Calculations on Al₄Mg₃Ba₄O₁₂ (space group No. 139) with r²SCAN yield a ρ of 3.22 g/cc, an energy relative to the most stable decomposition products of 188 meV atom⁻¹ and an atomization energy per atom of 5.55 eV per atom. Calculations on calcium chromite (CaCr₂O₄) (space group No. 63) with HSE yield a formation energy of -2.55 eV per atom. Experiment gives CaCr2O4 (phase not stated) a formation enthalpy of -1830 kJ/mol (298 K).